| formula | space group | system | functional | remark | result |
|---|---|---|---|---|---|
| Si2CN4 | Aea2 | - | GFN1-xTB (tight binding) | - | theoretical widest gap near the Fermi level 3.825 eV; theoretical gap between filled and empty levels 3.825 eV |
| Hg2SeTe | Pmn21 | (100)-oriented surface, 6.7-Å-thick slab | HSE12 | - | electron affinity 4.08 eV |
| MgLa2InN | P4/mmm | In_i^{0}, pure-element reservoirs, 30-atom supercell | r²SCAN | - | defect formation energy 2.30 eV |
| CaRu2As2 | I4/mmm | (100)-oriented surface, 6.2-Å-thick slab | GGA-PBEsol | - | theoretical band gap 0.00 eV |
| Ta3Mo | Fm-3m | (110)-oriented surface, 6.9-Å-thick slab | HSE | - | work function 4.87 eV |
| CaAgZn4 | F-43m | Zr_Ca, 1/4 substitution | r2SCAN+SOC | doubtful | substitution energy 0.27 eV |
| Sn3CuO4 | - | nanosheet | r²SCAN | - | lattice constant a 3.902 Å; lattice constant b 7.293 Å; height between the outermost atoms 2.411 Å |
| La2RhPdGe4 | Pm | V_Ge^{0} (site 2 of 4), 32-atom supercell | GGA-PBEsol | - | density of states within about 0.4 eV of the Fermi level 0.512 states/eV per atom |
| Co2C | Pnnm | (110) surface, 12.2 Å film | GGA-PBEsol | - | mean distance to the nearest neighbour 1.863 Å; distance between the film's outermost nuclei 11.28 Å; shortest distance between two atoms 1.823 Å |
| Heusler MnCo2Si | Fm-3m | Mg substituting for Si, 1 in 8 | MS-PBEl | doubtful: it includes the strain energy of another functional's geometry | substitution energy 2.23 eV |
| Nb4Pt5Ge5 | P1 | V_Ge^{0} (4-fold site), pure-element reservoirs, 28-atom supercell | rVV10 | doubtful: it includes the strain energy of another functional's geometry | defect formation energy 3.47 eV |
| Pd3RhNi4As2P2 | I4mm | - | r²SCAN | - | density of states within about 0.4 eV of the Fermi level 0.557 states/eV per atom; shear modulus (Hill average) 21.38 GPa; Young's modulus (Hill average) 61.65 GPa; highest zone-centre vibration of the computed cell 408.7 cm⁻¹; energy of mixing from Rh2Ni2AsP and Pd2Ni2AsP in the P4mm structure 9.577 meV/atom; Poisson's ratio (Hill average) 0.442 |